Calculated properties

P63/mmc PtSb(10-10) on Fm-3m Cu(111), fit 4 | r²SCAN+rVV10 | work of separation W_sep: 1.71 J/m² | closest atomic contact across the interface: 2.40 Å | junction contact potential: -0.312 eV
AlGaAs₂ (100) [P4̄m2] [zincblende (110)]/BaCu₄S₃ (011) [Cmcm] stack | r²SCAN+rVV10 | work of separation W_sep: 1.05 J/m² | closest atomic contact across the interface: 2.24 Å | interface dipole Δ: 0.234 eV
Pt (100) [Fm3̄m]/Ta₂Se₃ (101̄) [P2₁/m] stack, lattice match 2 | r²SCAN+rVV10 | work of separation W_sep: 1.81 J/m² | closest atomic contact across the interface: 2.36 Å | junction contact potential: 1.23 eV
YSi₂ (001) [I4₁/amd]/CaMg₂Sb₂ (0001) [P3̄m1] stack, lattice match 2 | r²SCAN+rVV10 (remark: this method failed a lab check: work of separation) | work of separation W_sep: 0.807 J/m²
BaMg₂Bi₂ (0001) [P3̄m1]/CdSe (101̄0) [P6₃mc] stack | r²SCAN+rVV10 | work of separation W_sep: 0.685 J/m² | closest atomic contact across the interface: 2.58 Å | interface dipole Δ: -1.25 eV
BP (110) [F4̄3m]/CuGaSe₂ (110) [I4̄2d] stack | r²SCAN+rVV10 | work of separation W_sep: 0.998 J/m² | closest atomic contact across the interface: 2.05 Å | interface dipole Δ: 0.731 eV
Pt (110) [Fm3̄m]/PrHg (110) [Pm3̄m] stack, lattice match 2 | r²SCAN+rVV10 | work of separation W_sep: 4.51 J/m² | closest atomic contact across the interface: 2.77 Å | junction contact potential: 2.12 eV
In₂Si₂O₇ (110) [C2/m]/BN (0001) [P6₃/mmc] stack | r²SCAN+rVV10 | work of separation W_sep: 0.333 J/m² | closest atomic contact across the interface: 2.95 Å | interface dipole Δ: 0.260 eV
Si (100) [Fd3̄m]/CaGa₂As₂ (101̄4) [R3̄m] stack | r²SCAN+rVV10 | work of separation W_sep: 1.50 J/m² | closest atomic contact across the interface: 2.33 Å | interface dipole Δ: 1.54 eV
K₂PtCl₄ (111) [P4/mmm]/ThSiO₄ (110) [I4₁/amd] stack | r²SCAN+rVV10 | work of separation W_sep: 0.389 J/m² | closest atomic contact across the interface: 2.59 Å | interface dipole Δ: -0.333 eV
SrTa₂O₆ (001) [Pnma]/CuGaS₂ (110) [I4̄2d] stack | r²SCAN+rVV10 | work of separation W_sep: 0.546 J/m² | closest atomic contact across the interface: 1.92 Å | interface dipole Δ: -0.679 eV
NbSb₂ (201̄) [C2/m]/InS (010) [Pnnm] stack | r²SCAN+rVV10 (remark: this method failed a lab check: work of separation) | work of separation W_sep: 1.07 J/m²
Ge (110) [Fd3̄m]/AlGaAs₂ (100) [P4̄m2] [zincblende (110)] stack | r²SCAN+rVV10 | work of separation W_sep: 2.14 J/m² | closest atomic contact across the interface: 2.47 Å | interface dipole Δ: 0.284 eV
Pt (100) [Fm3̄m]/TiO (201̄) [C2/m] stack | r²SCAN+rVV10 | work of separation W_sep: 4.37 J/m² | closest atomic contact across the interface: 2.39 Å | junction contact potential: 3.01 eV
Nb₅Se₄ (110) [I4/m]/Al (111) [Fm3̄m] stack, lattice match 4 | r²SCAN+rVV10 | work of separation W_sep: 1.14 J/m² | closest atomic contact across the interface: 2.59 Å | junction contact potential: -0.347 eV
MgB₉N (0001) [R3̄m]/MoS₂ (0001) [P6₃/mmc] stack | r²SCAN+rVV10 | work of separation W_sep: 0.746 J/m² | closest atomic contact across the interface: 1.98 Å | interface dipole Δ: -0.254 eV
R3m RbIO3(11-20) on Fd-3m Ge(110), fit 2 | r²SCAN+rVV10 | work of separation W_sep: 0.607 J/m² | closest atomic contact across the interface: 1.93 Å | interface dipole Δ: -1.33 eV
Ni₃S₂ (101̄1) [R32]/Bi₄Te₃ (101̄1) [R3̄m] stack, lattice match 2 | r²SCAN+rVV10 (remark: this method failed a lab check: work of separation) | work of separation W_sep: 0.804 J/m²
BeAl₂O₄ (100) [Pnma]/MoS₂ (0001) [P6₃/mmc] stack | r²SCAN+rVV10 | work of separation W_sep: 0.616 J/m² | closest atomic contact across the interface: 2.46 Å | interface dipole Δ: 0.584 eV
ThNi₂ (0001) [P6/mmm]/Cu (110) [Fm3̄m] stack | r²SCAN+rVV10 | work of separation W_sep: 4.11 J/m² | closest atomic contact across the interface: 2.41 Å | junction contact potential: 0.254 eV
Cmce Bi2TeO6(010) on I41/a SrWO4(001) | r²SCAN+rVV10 | work of separation W_sep: 1.35 J/m² | closest atomic contact across the interface: 2.44 Å | interface dipole Δ: 0.992 eV
V₃Ge (111) [Pm3̄n]/Pd₂Si (0001) [P6̄2m] stack | r²SCAN+rVV10 | work of separation W_sep: 4.61 J/m² | closest atomic contact across the interface: 2.54 Å | junction contact potential: -0.628 eV
I4mm BaSrTi2O6(100) [perovskite (110)] on Pm-3m Ca3PN(110) | r²SCAN+rVV10 | work of separation W_sep: 0.907 J/m² | closest atomic contact across the interface: 2.25 Å | interface dipole Δ: 1.31 eV
Pd₃P₂S₈ (0001) [P3̄m1]/MoSe₂ (0001) [P6₃/mmc] stack | r²SCAN+rVV10 | work of separation W_sep: 0.128 J/m² | closest atomic contact across the interface: 3.58 Å | interface dipole Δ: -0.0289 eV
TiAl (001) [P4/mmm]/Rb₂ZnCl₄ (001) [Pnma] stack | r²SCAN+rVV10 (remark: this method failed a lab check: work of separation) | work of separation W_sep: 0.942 J/m²
C2/m HgCdO2(100) on P63mc AlN(10-10) | r²SCAN+rVV10 | work of separation W_sep: 1.28 J/m² | closest atomic contact across the interface: 1.81 Å | interface dipole Δ: 0.104 eV
ZnSnF₆ (011̄2) [R3̄]/4H SiC (112̄0) stack | r²SCAN+rVV10 | work of separation W_sep: 2.28 J/m² | closest atomic contact across the interface: 1.63 Å | interface dipole Δ: 1.45 eV
CuAu (101)/Al₂O₃ (011̄2) (corundum structure) | r²SCAN+rVV10 (remark: this method failed a lab check: a work of adhesion's change between two substrates) | work of separation W_sep: 0.940 J/m² | W_ad (capped at 2γ_metal): 0.940 J/m² | equilibrium contact angle: 109 °
Ag (110) [Fm3̄m]/Ca₄P₂O (110) [I4/mmm] stack, lattice match 3 | r²SCAN+rVV10 (remark: this method failed a lab check: work of separation) | work of separation W_sep: 1.24 J/m²
In (101) [I4/mmm]/Co₂FeSi (100) [Fm3̄m] stack, lattice match 3 | r²SCAN+rVV10 | work of separation W_sep: 3.04 J/m² | closest atomic contact across the interface: 2.58 Å | junction contact potential: -0.316 eV
Nb₃Te₄ (101̄0) [P6₃/m]/W (110) [Im3̄m] stack | r²SCAN+rVV10 | work of separation W_sep: 2.29 J/m² | closest atomic contact across the interface: 2.59 Å | junction contact potential: -1.33 eV
Mg (0001) [P6₃/mmc]/GdSb (100) [Fm3̄m] stack | r²SCAN+rVV10 | work of separation W_sep: 0.944 J/m² | closest atomic contact across the interface: 2.83 Å | junction contact potential: -0.242 eV